Simulation summary

r2SCAN run on FeNi3Rh (Cmcm, No. 63) finished: V/N = 12 Å³ per atom
r2SCAN shifted to the HSE06 gap run on CuK2O8Se2 (P-1, No. 2) finished: static index of refraction (electronic only) = 1.58, electronic contribution to the dielectric constant = 2.49, real part of the complex refractive index at 589 nm = 1.60, Δn (long-wavelength limit) = 0.079, Δn at 589 nm = 0.090, V-number = 45
r2SCAN run on Pd9PtZn2 (P4/mmm, No. 123) finished: Vzz(Zn) = -0.08 ×10²¹ V/m², Zn quadrupolar asymmetry parameter ηQ = 0.00, Zn quadrupolar coupling magnitude = 0.233 MHz, max. NQR freq. (Zn) = 0.070 MHz
r2SCAN run on Ga2La2Ni3Pd (P3m1, No. 156) finished: color coordinate L* = 79, colour parameter a* = -2, b* value = 5, CIELAB chroma C* = 6